DFT results

formula & case & theory & remark & transition level above valence band of 4H-SiC (0/-1) [eV] \\
\hline
interstitial H near the interface of nitrided SiO2 on 4H-SiC(11-20) & d = 3.8 Å from interface 2 into a-SiO₂, bonding: 1 N (q = +1), 1 Si (q = -1) & HISS & one site in one model; a metastable level in HSE06; the same calculation in HSE06 missed its lab check & 1.58 \\